Simulation summary

With r2SCAN, we obtain for an O atom (neighbours Ga at 1.84 Å (which has 4 O), Ga at 1.88 Å (3 O), Ga at 2.18 Å (5 O); 2.96 Å from the defect) at an O vacancy (charge +1; the missing O was bonded to 3 Ga; nearest metals Ga at 1.7 Å, Ga at 1.9 Å, Ga at 2.2 Å, Ga at 3.4 Å and Ga at 3.5 Å) in amorphous 1:3:2 indium-gallium-zinc oxide (remark: not checked against measurements; a learned potential made the glass; this form is never the stable one in HSE06) an isotropic ¹⁷O hyperfine coupling of -46.1 MHz, a principal ¹⁷O hyperfine value (smallest in size) of -28.1 MHz, a principal ¹⁷O hyperfine value (middle in size) of -28.2 MHz and a principal ¹⁷O hyperfine value (largest in size) of -82.0 MHz.
Calculations on gaseous [Mo(OH)5]2 with r²SCAN-D4//PBE0-D3(BJ) (remark: a ground state's spin is unsure) yield an energy of the broken-symmetry singlet relative to the triplet of 0.1 kJ/mol.